Calculated properties

Formula, Space group, Functional, Vibrational Helmholtz free energy at 50 K [meV atom⁻¹], Vibrational Helmholtz free energy at 100 K [meV atom⁻¹], Vibrational Helmholtz free energy at 200 K [meV atom⁻¹], Vibrational Helmholtz free energy at 298 K [meV atom⁻¹], Vibrational Helmholtz free energy at 600 K [meV atom⁻¹], Vibrational Helmholtz free energy at 1000 K [meV atom⁻¹]
Na2UO2(BO3), #63, r²SCAN+U, 72, 69, 57, 37, -60, -243
UCoGa5, #123, r²SCAN, 28, 24, 4, -27, -166, -409
chalcopyrite MgSiAs2, -, r²SCAN, 42, 39, 24, -1, -117, -330
Ga2(SeO4)3, #148, r²SCAN, 77, 75, 66, 50, -34, -198
ZnMnTi(PO4)3, #9, r²SCAN+U, 90, 89, 81, 67, -8, -158
Bi2MgTe4, R-3m, r²SCAN+rVV10, 16, 8, -24, -67, -244, -540
B2 NiGa, Pm-3m, r²SCAN, 29, 25, 6, -25, -162, -403
IOF3, #19, r²SCAN+rVV10, 54, 51, 36, 12, -98, -301
Ba4Mn3O10, Cmce, r²SCAN+U, 59, 57, 46, 27, -69, -253
In2AsP, #122, r²SCAN+rVV10, 32, 27, 6, -25, -164, -406
Sc2(SeO3)(SeO4)(TeO3), #14, r²SCAN, 70, 68, 58, 40, -50, -224
CaMgVO4F, C2/c, r²SCAN, 70, 69, 60, 44, -41, -209
Gd3NCl6, P-1, r²SCAN, 33, 28, 7, -24, -162, -404
FeVMoO7, #2, r²SCAN+U, 73, 71, 61, 43, -46, -218
Ca3GaN3, #176, r²SCAN, 57, 56, 46, 28, -64, -243
Zr3O3N2, #8, r²SCAN, 69, 68, 60, 45, -36, -200
CuAlCOCl4, P-1, r²SCAN+rVV10, 53, 48, 28, -1, -131, -358
ScSiTe3, #162, r²SCAN+rVV10, 30, 24, 1, -33, -179, -433
ScGeTaO6, #102, r²SCAN, 73, 72, 65, 51, -25, -182
Rb4CuSi2O7, #2, r²SCAN, 63, 59, 43, 19, -90, -290
YWN3, #63, r²SCAN, 73, 71, 62, 46, -39, -206
Sr4NiO6, #167, r²SCAN+U, 54, 52, 41, 22, -76, -262
cubic Rb2MnF6, -, r²SCAN+U, 48, 43, 26, -1, -122, -340
K2BaTa2O7, I4/mmm, r²SCAN, 56, 54, 41, 21, -81, -272
BiSe2, #12, r²SCAN+rVV10, 19, 11, -18, -59, -230, -516
ZnInF5, #15, r²SCAN, 47, 44, 30, 6, -105, -311
Ba2OBr2, #72, r²SCAN+rVV10, 23, 16, -12, -51, -214, -491
Zn2TeSe, I-42d, r²SCAN+rVV10, 25, 20, -3, -38, -187, -444
HP-Bi2O3, #159, r²SCAN, 45, 41, 24, -3, -124, -342
AgCd2GaSe4, #121, r²SCAN+rVV10, 23, 16, -11, -49, -211, -484
cubic NaClO3, -, r²SCAN, 71, 68, 55, 34, -65, -250
K3Ag3As2, R-3m, r²SCAN+rVV10, 19, 12, -16, -56, -223, -504